WPO₅ [C2/c, No. 15], point defect N(O) (site 3 of 3), 1 out of 20 / r²SCAN / substitution energy: 2.37 eV
Ti3Pt [Pm-3n], Ir substituting for Ti, 1 in 24 / r²SCAN / substitution energy: -1.44 eV
Pd₂NiSn₄ [R-3m, No. 166], point defect Ga(Sn) (7-fold site), 1 out of 16 / GGA-PBEsol / substitution energy: -0.16 eV
ZrCu₄Al [F-43m, No. 216], point defect Si(Al), 1 out of 4 / optB88-vdW (remark: doubtful: it includes the strain energy of another functional's geometry) / substitution energy: 1.07 eV
MgAl₂Se₄ [P-42m, No. 111], point defect As(Se), 1 out of 16 / MACE-MPA-0 (machine-learned potential) / substitution energy: 1.92 eV
Ti₅Si₄ [P4₁2₁2, No. 92], point defect Al(Si) (site 2 of 2), 1 out of 16 / N12 (remark: doubtful: it includes the strain energy of another functional's geometry) / substitution energy: 1.73 eV
HfMnAu₄ [P4/mmm, No. 123], point defect Sc(Hf), 1 out of 4 / r²SCAN / substitution energy: -0.88 eV
Pb₃O₄ [Pbam, No. 55], point defect Ca(Pb) (site 2 of 2), 1 out of 12 / PET-OMat-S (machine-learned potential) / substitution energy: -3.36 eV
Mn₃N₂ [I4/mmm, No. 139], point defect Ag(Mn) (5-fold site), 1 out of 24 / r²SCAN (remark: doubtful) / substitution energy: 2.99 eV
B2 IrAl [Pm-3m], Ni substituting for Ir, 1 in 16 / HSE (remark: doubtful) / substitution energy: 1.10 eV
Fr₂ZnSe₂ [Ibam, No. 72], point defect Ga(Zn), 1 out of 6 / GGA-PBEsol / substitution energy: 1.01 eV
VCo₆Ge [P4/mmm, No. 123], point defect In(Ge), 1 out of 4 / GGA-PBEsol / substitution energy: 1.56 eV